DFT results

[LDA (VWN)] RuAl (ruthenium aluminide) in P2/m, in the unit cell of AgAl: density of states within about 0.2 eV of the Fermi level = 0.996 states/eV per atom
[r²SCAN+SOC] RhRu3 in P63/mmc: density of states within about 0.2 eV of the Fermi level = 0.854 states/eV per atom
[r²SCAN+D3(BJ)] TaZr2Se4Te2 in P3m1: density of states within about 0.2 eV of the Fermi level = 0.367 states/eV per atom
[vdW-DF-cx] ZnPtBa in P63/mmc, -1% strain applied along the [11-20] axis: density of states within about 0.2 eV of the Fermi level = 0.446 states/eV per atom
[hybrid DFT (HSE06)] Cu2HfY3 in P4/mmm: density of states within about 0.2 eV of the Fermi level = 0.688 states/eV per atom
[LAK] Hf2GaN in P63/mmc: density of states within about 0.2 eV of the Fermi level = 0.286 states/eV per atom
[MS2] WAs2 in C2/m: density of states within about 0.2 eV of the Fermi level = 0.374 states/eV per atom
[rMS-RPBEl] ZnLi3 in P-6m2 (remark: doubtful: the cell isn't fully relaxed): density of states within about 0.2 eV of the Fermi level = 0.367 states/eV per atom, mean Fermi velocity = 8.494 10⁵ m/s
[DFT (PBEsol)] Pt5Co in P-62m: density of states within about 0.2 eV of the Fermi level = 1.418 states/eV per atom, spin polarisation near the Fermi level = -39.21 %, shear modulus (Hill average) = 73.68 GPa, Young's modulus (Hill average) = 202.6 GPa, elastic constant C11 = 403.1 GPa, elastic constant C12 = 200.0 GPa
[WC] MgZrNi2 in P4/mmm: density of states within about 0.2 eV of the Fermi level = 0.666 states/eV per atom, mean Fermi velocity = 4.635 10⁵ m/s
[LAK] CuIrRuTa in Pmmm: density of states within about 0.2 eV of the Fermi level = 0.875 states/eV per atom, mean Fermi velocity = 2.796 10⁵ m/s
[DFT (r2SCAN)] CrV3 in Immm: density of states within about 0.2 eV of the Fermi level = 1.177 states/eV per atom, mean Fermi velocity = 3.368 10⁵ m/s
[DFT-LDA] rock-salt scandium monoselenide, ε_biax = -0.75% in the (110) plane: density of states within about 0.2 eV of the Fermi level = 0.552 states/eV per atom, mean Fermi velocity = 6.992 10⁵ m/s, energy relative to the unstrained cell = 1.166 meV/atom, mean in-plane stress, positive in tension = -1.366 GPa
[optB88-vdW] Lu2AsTe in R-3m: density of states within about 0.2 eV of the Fermi level = 0.366 states/eV per atom, mean Fermi velocity = 6.166 10⁵ m/s
[DFT (PBEsol)] Co3AlGe2 in P6/mmm, in the unit cell of SnCo3Ge2: density of states within about 0.2 eV of the Fermi level = 0.775 states/eV per atom, spin polarisation near the Fermi level = -17.88 %, largest spin moment on one atom = 0.080 μB
[HSE03] YB in R-3m: density of states within about 0.2 eV of the Fermi level = 0.701 states/eV per atom, mean Fermi velocity = 3.617 10⁵ m/s